With MN12-SX, we obtain for In₂PdPt₃ [P4/mmm] a calculated bandgap energy of 0.00 eV.
With PBEsol, we obtain for Zn₂MnSrBaAs₂O₂ [I4mm] (+1% biaxial strain in the (001) plane, other dimensions held) a magnetic moment of 0.51 μB per atom.
Calculations on Li₂Ca₂STeF₂ [P4mm] with rev-vdW-DF2 yield a photon energy at which the absorption coefficient reaches 10 μm⁻¹ of 3.524 eV, a R at 589 nm of 17.21 %, an index of refraction at 589 nm of 2.418, an optical extinction coefficient at a wavelength of 589 nm of 0.000, an index of refraction at 193 nm of 1.761 and an optical extinction coefficient at a wavelength of 193 nm of 1.773.
Calculations on VSe [Cmcm] with r2SCAN yield a θ_D^el of 371.9 K.